We ran optB88-vdW//rev-vdW-DF2 on the reaction Ir(MeCp)(cod)(g) + 28 H2O(g) → Ir(s) + 14 CO2(g) + 75/2 H2(g) (cod: 1,5-cyclooctadiene) (remark: this method missed its lab check, putting depositions too far uphill) and found that its electronic energy of reaction is 11.43 eV, its ΔG_rxn (200 °C, each gas at 1 bar) is -6.92 eV, its ΔG_rxn (300 °C, each gas at 1 bar) is -9.36 eV and its ΔG_rxn (400 °C, each gas at 1 bar) is -11.90 eV. We ran optB88-vdW//rev-vdW-DF2 on the reaction 1/2 [CoCl2]2(g) + Si3H8(g) → CoSi2(s) + SiCl2(g) + 4 H2(g) (remark: this method missed its lab check, putting depositions too far uphill) and found that its electronic energy of reaction is -2.45 eV, its ΔG_rxn (200 °C, each gas at 1 bar) is -4.23 eV, its ΔG_rxn (300 °C, each gas at 1 bar) is -4.55 eV and its ΔG_rxn (400 °C, each gas at 1 bar) is -4.88 eV. We ran RPBE//rev-vdW-DF2 on the reaction MoH2Cp2(g) + 2/3 Si3H8(g) → MoSi2(s) + CpH(g) + 5/2 C2H2(g) + 19/6 H2(g) (remark: this method missed its lab check, putting depositions too far uphill) and found that its electronic energy of reaction is 3.19 eV, its ΔG_rxn (200 °C, each gas at 1 bar) is -0.35 eV, its ΔG_rxn (300 °C, each gas at 1 bar) is -1.02 eV and its ΔG_rxn (400 °C, each gas at 1 bar) is -1.70 eV. We ran RPBE//rev-vdW-DF2 on the reaction MoCp(CO)2(NO)(g) + 3 H2O(g) → Mo(s) + HCN(g) + 6 CO(g) + 5 H2(g) (remark: this method missed its lab check, putting depositions too far uphill) and found that its electronic energy of reaction is 7.02 eV, its ΔG_rxn (200 °C, each gas at 1 bar) is 0.39 eV, its ΔG_rxn (300 °C, each gas at 1 bar) is -0.72 eV and its ΔG_rxn (400 °C, each gas at 1 bar) is -1.83 eV. We ran optB88-vdW//rev-vdW-DF2 on the reaction RhCl(PF3)2(g) + O2(g) → Rh(s) + 2 POF3(g) + 1/2 Cl2(g) (remark: this method missed its lab check, putting depositions too far uphill) and found that its electronic energy of reaction is -4.75 eV, its ΔG_rxn (200 °C, each gas at 1 bar) is -4.85 eV, its ΔG_rxn (300 °C, each gas at 1 bar) is -4.86 eV and its ΔG_rxn (400 °C, each gas at 1 bar) is -4.88 eV. We ran optB88-vdW//rev-vdW-DF2 on the reaction 1/2 [Cu(Me-amd)]2(g) + [AlI3]2(g) + 5/2 H2(g) → CuAl2(s) + CH3CHNCH3(g) + HCN(g) + 6 HI(g) (Me-amd: N,N'-dimethylacetamidinate) (remark: this method missed its lab check, putting depositions too far uphill) and found that its electronic energy of reaction is 7.83 eV, its ΔG_rxn (200 °C, each gas at 1 bar) is 4.41 eV, its ΔG_rxn (300 °C, each gas at 1 bar) is 3.80 eV and its ΔG_rxn (400 °C, each gas at 1 bar) is 3.19 eV. We ran r2SCAN+rVV10//rev-vdW-DF2 on the reaction 3 Ir(CH2CHCH2)3(g) + 5 SiH4(g) → Ir3Si5(s) + 9 CH3CHCH2(g) + 11/2 H2(g) (remark: this method missed its lab check, putting depositions too far uphill) and found that its electronic energy of reaction is -13.12 eV, its ΔG_rxn (200 °C, each gas at 1 bar) is -17.67 eV, its ΔG_rxn (300 °C, each gas at 1 bar) is -18.69 eV and its ΔG_rxn (400 °C, each gas at 1 bar) is -19.70 eV. When the reaction 2 Ru(Me-amd)2(CO)2(g) + 9 SiH2Cl2(g) → Ru2Si3(s) + 6 SiHCl3(g) + 4 CH3NCCH2(g) + 4 HCN(g) + 4 CO(g) + 12 H2(g) (Me-amd: N,N'-dimethylacetamidinate) is calculated with RPBE//rev-vdW-DF2 (remark: this method missed its lab check, putting depositions too far uphill), the electronic energy of reaction is 11.66 eV, the ΔG_rxn (200 °C, each gas at 1 bar) is -2.83 eV, the ΔG_rxn (300 °C, each gas at 1 bar) is -5.35 eV and the ΔG_rxn (400 °C, each gas at 1 bar) is -7.88 eV.